Q: What does r²SCAN+rVV10 give for KSc₂Sb₂ (space group I4/mmm)?
A: The formation energy is -0.8 eV/atom.

Q: What does r²SCAN+D4 give for příbramite (copper antimony diselenide)?
A: The density is 6.05 g/cm³ and the energy above competing phases is 85 meV/atom.

Q: What does r2SCAN give for HgZn₄Ga₁₆Ge₃As₂₄(001) surface (space group P2)?
A: The surface energy is 0.6 J/m2.

Task: estimate the r²SCAN, for its lowest face result for Gd2Zr2O7 (space group Fd-3m).
Answer: surface energy 1.01 J/m²